- Pd4Zr2HfGe2Si2 (space group Immm): PET-OMat-S (machine-learned potential) lowest optical phonon frequency at Γ (imaginary shown as negative) 63.65 cm⁻¹
- CdHgSSe (space group Pmm2): r2SCAN average volume per atom 28 A^3/atom
- Cs2Na2HfS4 (space group C222): r2SCANh computed minimum direct energy gap 4.292 eV
- AuPd2V (space group Cmcm): HISS (remark: not the ground state; doubtful) average volume per atom 16 A^3/atom